## Pu3Sb (Pm-3m)
r²SCAN+rVV10 results
electron occupation of the 6d subshell per plutonium atom: 2.1
plutonium 6d band centre (filled states only, Fermi level at zero): -2.42 eV
electron occupation of the 5f subshell per plutonium atom: 5.5
plutonium 5f band centre (filled states only, Fermi level at zero): -1.17 eV
electron occupation of the 5s subshell per antimony atom: 1.2
antimony 5s band centre (filled states only, Fermi level at zero): -9.98 eV

## CrFeIr (P-6m2)
r2SCAN results
CIELAB lightness L*: 82
a*: -2
colour coordinate b*: -1
C* value in CIELAB color space: 2

## Ti5VC5 (C2/m)
r2SCAN results
average Bader volume per Ti atom: 9.6 Å3
average Bader volume per V atom: 7.9 Å3
average Bader volume per C atom: 12.5 Å3

## AgMo3O6(PO4)2 (P21/m)
r²SCAN+U results
shear elastic modulus: 24.5 GPa
Young's modulus (Y): 65.2 GPa
Poisson ratio: 0.33
density ρ: 4.41 g/cm3
bulk modulus: 57.5 GPa
universal anisotropy index A^U: 6.5

## V6ZnAl5 (Immm)
r2SCAN results
average Bader volume per V atom: 13.6 Å3
average Bader volume per Zn atom: 17.7 Å3
average Bader volume per Al atom: 15.1 Å3

## Ti4SnC2Sb (P-6m2)
r2SCAN results
density of states at the Fermi level: 0.52 per eV per atom

## InNb4Te4Se4 (R3m)
r²SCAN+rVV10 results
magnetic moment per atom: 0.08 μB/atom

## Ti5GaSb3 (P63/mcm)
r2SCAN results
density of states at the Fermi level: 0.53 per eV per atom

## C10H23NO4 (P-1)
HSE06 results
calculated minimum direct band gap: 5.20 eV
calculated band gap with SOC: 5.20 eV

## CaZnBr4 (Cmcm)
r²SCAN+rVV10 results
average Bader volume per Ca atom: 13.8 Å3
average Bader volume per Zn atom: 14.1 Å3
average Bader volume per Br atom: 38.6 Å3

## Y2InAs (Cmcm)
r²SCAN+rVV10 results
Y–As nearest-neighbor distance: 2.78 Å
In–In nearest-neighbor distance: 2.89 Å

## CuSnVS4 (Imma)
r2SCAN results
slope of ln(magnetic moment) vs. ln(volume): 0.32
bulk modulus: 85.6 GPa